First-principles data

Formula  Symmetry  Method  Result
Ho₂Pt₂Cd₃  Cmmm, No. 65  r2SCAN, with independent particles  film's extinction coefficient k at 193 nm 1.67; film's refractive index n at 193 nm 0.96; thickness for an optical density of 3 at 193 nm 68 nm
Sr₂FePdO₆  R3̄, No. 148  r2SCAN, with independent particles  film's extinction coefficient k at 193 nm 0.51; film's refractive index n at 193 nm 1.16
η-Mo3Fe3N  Fd-3m  r2SCAN, with independent particles  film's extinction coefficient k at 193 nm 2.31; film's refractive index n at 193 nm 1.29; thickness for an optical density of 3 at 193 nm 48 nm
Mg₂Ga₅  I4/mmm, No. 139  r2SCAN, with independent particles  film's extinction coefficient k at 193 nm 2.17; film's refractive index n at 193 nm 0.35
rock-salt SnTe  Fm-3m  r2SCAN with the gap of HSE06, with independent particles  film's extinction coefficient k at 193 nm 1.56; film's refractive index n at 193 nm 1.46
La₃ZrO  Pm3̄m, No. 221  r2SCAN, with independent particles  film's extinction coefficient k at 193 nm 1.32; film's refractive index n at 193 nm 0.92
SbTe  Fm3̄m, No. 225  r2SCAN+rVV10, with independent particles  film's extinction coefficient k at 193 nm 1.25; film's refractive index n at 193 nm 2.10
KCu5V3O13  P-1  r2SCAN+U with the gap of HSE06, with independent particles  film's extinction coefficient k at 193 nm 0.98; film's refractive index n at 193 nm 2.35
NaGdBi  I4/mmm, No. 139  r2SCAN, with independent particles  film's extinction coefficient k at 193 nm 1.75; film's refractive index n at 193 nm 0.97
Dy₃NiSn₃  Imm2, No. 44  r2SCAN, with independent particles  film's extinction coefficient k at 193 nm 2.26; film's refractive index n at 193 nm 1.29
MgRuF₆  R3̄, No. 148  r2SCAN with the gap of HSE06, with independent particles  film's extinction coefficient k at 193 nm 0.65; film's refractive index n at 193 nm 1.99
La3Cu2Sn7  Cmmm  r2SCAN, with independent particles  film's extinction coefficient k at 193 nm 2.25; film's refractive index n at 193 nm 0.94
BiThTe  P4/nmm  r2SCAN+rVV10, with independent particles  film's extinction coefficient k at 193 nm 2.49; film's refractive index n at 193 nm 1.40
Fe₂Al₁₃  P1̄, No. 2  r2SCAN, with independent particles  film's extinction coefficient k at 193 nm 2.49; film's refractive index n at 193 nm 0.48
Ti₄ZnN₂  P6₃/mmc, No. 194  r2SCAN, with independent particles  film's extinction coefficient k at 193 nm 2.21; film's refractive index n at 193 nm 1.62
Ni₆H  P3̄m1, No. 164  r2SCAN, with independent particles  film's extinction coefficient k at 193 nm 1.67; film's refractive index n at 193 nm 1.21
Ga₄GeTe₃  Pm3̄m, No. 221  r2SCAN+rVV10, with independent particles  film's extinction coefficient k at 193 nm 2.20; film's refractive index n at 193 nm 1.15
Sc₅Rh  C2/m, No. 12  r2SCAN, with independent particles  film's extinction coefficient k at 193 nm 1.90; film's refractive index n at 193 nm 1.10; thickness for an optical density of 3 at 193 nm 59 nm
Fe2CoAl  Immm  r2SCAN, with independent particles  film's extinction coefficient k at 193 nm 1.67; film's refractive index n at 193 nm 1.95; thickness for an optical density of 3 at 193 nm 64 nm
Zr2NiAs  P21/m  r2SCAN+rVV10, with independent particles  film's extinction coefficient k at 193 nm 2.21; film's refractive index n at 193 nm 1.80
Sn₂BiTe  R3̄m, No. 166  r2SCAN+rVV10, with independent particles  film's extinction coefficient k at 193 nm 1.90; film's refractive index n at 193 nm 1.51
BeSnSb₂  I4̄2d, No. 122  r2SCAN+rVV10 with the gap of HSE06, with independent particles  film's extinction coefficient k at 193 nm 2.46; film's refractive index n at 193 nm 1.10; thickness for an optical density of 3 at 193 nm 45 nm
La4SnBi2  I-42d  r2SCAN+rVV10, with independent particles  film's extinction coefficient k at 193 nm 2.28; film's refractive index n at 193 nm 1.09
KCuHfS₃  Cmcm, No. 63  r2SCAN with the gap of HSE06, with independent particles  film's extinction coefficient k at 193 nm 1.23; film's refractive index n at 193 nm 2.58
YAuGa  Pnma, No. 62  r2SCAN, with independent particles  film's extinction coefficient k at 193 nm 2.12; film's refractive index n at 193 nm 1.33; thickness for an optical density of 3 at 193 nm 52 nm
Sr₂GaIrO₆  C2/m, No. 12  r2SCAN, with independent particles  film's extinction coefficient k at 193 nm 0.94; film's refractive index n at 193 nm 2.23; thickness for an optical density of 3 at 193 nm 110 nm
V2BC  Cmcm  r2SCAN, with independent particles  film's extinction coefficient k at 193 nm 2.49; film's refractive index n at 193 nm 1.93; thickness for an optical density of 3 at 193 nm 42 nm
TiVN2  R-3m  r2SCAN, with independent particles  film's extinction coefficient k at 193 nm 1.91; film's refractive index n at 193 nm 2.27; thickness for an optical density of 3 at 193 nm 54 nm
FeV₂O₆  C2/c, No. 15  r2SCAN+U with the gap of HSE06, with independent particles  film's extinction coefficient k at 193 nm 1.16; film's refractive index n at 193 nm 1.84
TaNb2Au  Cmmm  r2SCAN, with independent particles  film's extinction coefficient k at 193 nm 2.67; film's refractive index n at 193 nm 1.28; thickness for an optical density of 3 at 193 nm 41 nm
cubic SrVO₃  -  r2SCAN+U, with independent particles  film's extinction coefficient k at 193 nm 0.80; film's refractive index n at 193 nm 1.77
MgTi2O4  I41/a  r2SCAN+U with the gap of HSE06, with independent particles  film's extinction coefficient k at 193 nm 0.46; film's refractive index n at 193 nm 2.35